Calculated properties

PBEsol+D3 gives the (11-20) surface of delafossite CuInO2 (R-3m) (10.1 Å film) a calculated smallest direct gap of 0.197 eV.